Simulation summary

| compound | system | theory | remark | ¹⁷O quadrupole coupling constant (C_Q) [MHz] |
|---|---|---|---|---|
| amorphous In-Ga oxide (In:Ga = 1:5) | O atom (bonded to 3 Ga at 1.82 to 2.32 Å), defect-free, quenched sample 2 | HSE06 on r2SCAN geometries | such values missed their lab check; a learned potential made the glass | 5.20 |
| InGaZnO4 in a low-density amorphous state at 4.75 g/cm³ | O atom (bonded to 1 In and 2 Ga at 1.83 to 2.10 Å) (the lower in coupling of 2 such), defect-free, melt-quenched sample 6 | LAK on r2SCAN geometries | such values missed their lab check; a learned potential made the glass | 4.23 |